DFT results

alpha-quartz SiO2, complex of aluminum incorporated on the silicon sublattice and aluminum incorporated on the silicon sublattice (Al_Si–Al_Si), charge -1, C1 symmetry, atom: the defect's Al, with 4 O as neighbours / r2SCAN / maximum eigenvalue of the atom's 3×3 on-site Hessian block (all other atoms frozen): 34.7 eV/Å² / intermediate principal value of the onsite force-constant tensor Φ_ii (all other atoms clamped): 32.7 eV/Å² / self-force constant along the softest principal axis with the rest of the lattice frozen: 21.2 eV/Å²